Compound & Space group & Functional & T$_{c}$ (μ* = 0.10) [K] & T$_{c}$ (μ* = 0.16) [K] \\
\hline
LaPdGa & Pnma & r²SCAN & 1.8 & 0.74 \\
Co$_{2}$AlSi$_{2}$ & P-3m1 & r²SCAN & 0.00 & 0.00 \\
Zr4C3 & C2/m & r²SCAN & 0.28 & 0.00 \\
cuprostibite (Cu$_{2}$Sb) & - & PBEsol + SOC & 0.10 & 0.00 \\
Heusler MgNi$_{2}$Sn & - & PBEsol + SOC & 0.00 & 0.00 \\
B20 PtAl & P213 & r²SCAN & 0.00 & 0.00 \\
Sc$_{4}$SbTe$_{3}$ & I4/mmm & PBEsol + SOC & 1.5 & 0.45 \\
YScPt2Ga2 & P-3m1 & PBEsol + SOC & 1.9 & 0.82 \\
Sc$_{3}$Ni$_{4}$Si$_{4}$ & Immm & r²SCAN & 0.00 & 0.00 \\
α-PdBi$_{2}$ & C2/m & PBEsol + SOC & 1.0 & 0.32 \\
L12 TaRh$_{3}$ & - & r²SCAN & 0.00 & 0.00 \\
ScPd$_{6}$Sb & P4/mmm & PBEsol + SOC & 0.00 & 0.00 \\
L12 Pt$_{3}$In & Pm-3m & PBEsol + SOC & 0.32 & 0.00 \\
TiRh4Zn2Al & P4/mmm & r²SCAN & 0.00 & 0.00 \\
Sr3Pd4Ge4 & Immm & r²SCAN & 1.1 & 0.33 \\
C14 Laves phase ScRe$_{2}$ & - & r²SCAN & 4.6 & 2.0 \\
Pt$_{7}$Sb & Fm-3m & r²SCAN & 2.4 & 1.2 \\
gamma-MoC & P-6m2 & r²SCAN & 0.00 & 0.00 \\
PdPt2Zn3 & P4/mmm & r²SCAN & 0.00 & 0.00 \\
ε-HfH2 & I4/mmm & r²SCAN & 0.00 & 0.00 \\
CaNb$_{2}$Ru$_{3}$ & P4/mmm & r²SCAN & 0.00 & 0.00 \\
rock-salt ScSb & Fm-3m & r²SCAN & 0.00 & 0.00 \\
HfZrC$_{2}$ & P4/mmm & r²SCAN & 0.00 & 0.00 \\
Zr6Bi2P & P-62m & r²SCAN & 4.0 & 1.8 \\